DFT-r2SCAN predicts that BaAg2Si2 (space group I4/mmm, no. 139) (ε_biax = +2% in the (110) plane) has a strain perpendicular to the (110) plane of -1.398 %.

DFT-r2SCAN predicts that tetragonal hafnium(IV) oxide (ε_biax = -3% in the (110) plane) has a strain perpendicular to the (110) plane of 1.193 %.

DFT-r2SCAN predicts that GaB2N2P (space group I-4m2, no. 119) (ε_biax = -1.5% in the (110) plane) has a strain perpendicular to the (110) plane of 1.022 %.

DFT-PBEsol predicts that Ge3Si5 (space group P-4m2, no. 115) (ε_biax = +1.2% in the (110) plane) has a strain perpendicular to the (110) plane of -0.926 %.

DFT-r2SCAN predicts that Pd2Cu2InSn (space group I4mm) (-0.8% biaxial strain in the (110) plane) has a strain perpendicular to the (110) plane of 0.790 %.

DFT-r2SCAN predicts that CaPtSiGe2 (space group I4mm, no. 107) (ε_biax = +2.4% in the (110) plane) has a strain perpendicular to the (110) plane of -2.543 %.

DFT-HSE06 predicts that chalcopyrite AISe (space group I-42d, no. 122) (ε_biax = +1.5% in the (110) plane) has a strain perpendicular to the (110) plane of -1.418 %.

DFT-r2SCAN predicts that stannite-type Cu2HgSiTe4 (ε_biax = +1% in the (110) plane) has a strain perpendicular to the (110) plane of -0.729 %.

DFT-HSE06 gives Al4NP2Sb (space group P-4m2, no. 115) (ε_biax = -1.6% in the (110) plane) a strain perpendicular to the (110) plane of 1.262 %.

DFT-r2SCAN predicts that β-PbO2 (space group P42/mnm) (+0.5% biaxial strain in the (110) plane) has a strain perpendicular to the (110) plane of -0.205 %.

DFT-r2SCAN predicts that Y3Ru2Ni (space group P4/mmm, no. 123) (ε_biax = +2% in the (110) plane) has a strain perpendicular to the (110) plane of -1.793 %.

DFT-r2SCAN gives LaPdZnGe2 (space group I-4m2) (+2% biaxial strain in the (110) plane) a strain perpendicular to the (110) plane of -1.725 %.

DFT-HSE06 gives chalcopyrite silver gallium disulfide (space group I-42d, no. 122) (ε_biax = -3% in the (110) plane) a strain perpendicular to the (110) plane of 2.893 %.

DFT-r2SCAN gives magnesium germanium nitride (MgGeN2) (space group I-42d, no. 122) (ε_biax = -1.2% in the (110) plane) a strain perpendicular to the (110) plane of 0.910 %.

DFT-r2SCAN gives Ag4TiTe4 (space group I-42m, no. 121) (ε_biax = -3% in the (110) plane) a strain perpendicular to the (110) plane of 2.825 %.

DFT-HSE06 predicts that Ag2ZnSnS4 (space group I-42m) (-0.5% biaxial strain in the (110) plane) has a strain perpendicular to the (110) plane of 0.444 %.

DFT-r2SCAN gives Rh2ZnIn (space group P4/mmm, no. 123) (ε_biax = +2% in the (110) plane) a strain perpendicular to the (110) plane of -1.600 %.

DFT-r2SCAN predicts that HfV3P2 (space group I4mm, no. 107) (ε_biax = +1.5% in the (110) plane) has a strain perpendicular to the (110) plane of -0.657 %.

DFT-r2SCAN predicts that Sn3Ge5 (space group P-4m2, no. 115) (ε_biax = -1.5% in the (110) plane) has a strain perpendicular to the (110) plane of 1.231 %.

DFT-r2SCAN predicts that chalcopyrite lithium indium ditelluride (ε_biax = +1.6% in the (110) plane) has a strain perpendicular to the (110) plane of -1.261 %.

DFT-HSE06 gives chalcopyrite zinc silicon nitride (ε_biax = +3% in the (110) plane) a strain perpendicular to the (110) plane of -1.635 %.

HSE06+D3 predicts that Bi2OS2 (space group P4/nmm, no. 129) (ε_biax = +1.5% in the (110) plane) has a strain perpendicular to the (110) plane of -0.481 %.

DFT-r2SCAN predicts that C11b Cr2Al (ε_biax = -1.6% in the (110) plane) has a strain perpendicular to the (110) plane of 1.029 %.

DFT-r2SCAN predicts that AuCuIn4 (space group P4/mmm, no. 123) (ε_biax = -0.5% in the (110) plane) has a strain perpendicular to the (110) plane of 0.659 %.

DFT-r2SCAN predicts that IrIn6 (space group P4/mmm, no. 123) (ε_biax = +3% in the (110) plane) has a strain perpendicular to the (110) plane of -3.177 %.

DFT-r2SCAN gives Mg2CdZnTe4 (space group P-4m2, no. 115) (ε_biax = +2% in the (110) plane) a strain perpendicular to the (110) plane of -2.630 %.

DFT-r2SCAN predicts that Fe2CoPtNi2 (space group P4mm) (-2.4% biaxial strain in the (110) plane) has a strain perpendicular to the (110) plane of 3.793 %.

DFT-r2SCAN gives Ru2Al3 (space group I4/mmm, no. 139) (ε_biax = -4.5% in the (110) plane) a strain perpendicular to the (110) plane of 2.660 %.

DFT-r2SCAN gives Mo2IrSi3 (space group P4/mmm, no. 123) (ε_biax = +2% in the (110) plane) a strain perpendicular to the (110) plane of -2.207 %.

DFT-r2SCAN gives RbKLi2Se2 (space group P4mm, no. 99) (ε_biax = +1.5% in the (110) plane) a strain perpendicular to the (110) plane of -0.601 %.

DFT-HSE06 gives AgBiOSe (space group P4/nmm, no. 129) (ε_biax = -1.5% in the (110) plane) a strain perpendicular to the (110) plane of 1.010 %.

DFT-r2SCAN gives CdMg4S4Se (space group I-4m2, no. 119) (ε_biax = -3% in the (110) plane) a strain perpendicular to the (110) plane of 3.938 %.